ωB97X-D3(BJ) gives gaseous BF(NH2)2 (name: diaminofluoroborane) a Hirshfeld atomic charge of B of 0.25 e, a Hirshfeld atomic charge of F of -0.18 e and a Hirshfeld fragment charge of each amide (NH2) ligand of -0.04 e.

ωB97X-D3(BJ) predicts that gaseous BF2Br (name: bromodifluoroborane) has a Hirshfeld atomic charge of B of 0.32 e, a Hirshfeld charge on each F atom of -0.14 e and a Hirshfeld atomic charge of Br of -0.04 e.

ωB97X-D3(BJ) gives gaseous BCl3(OH2)⁺ (doublet, cation of: aquatrichloroboron) a Hirshfeld atomic charge of B of 0.16 e, a minimum Hirshfeld charge on a single Cl atom of -0.01 e, a maximum Cl partial atomic charge (Hirshfeld) of 0.19 e, a Hirshfeld charge on the aqua ligand of 0.49 e, a Hirshfeld ρs(B) of 0.02 and a least positive Hirshfeld spin population of any chlorine atom of 0.00.

ωB97X-D3(BJ) predicts that gaseous BMe(NH3) (name: ammine(methyl)boron) has a Hirshfeld atomic charge of B of -0.22 e, a Hirshfeld fragment charge of the CH3 ligand of -0.13 e and a Hirshfeld partial charge of the ammonia ligand of 0.35 e.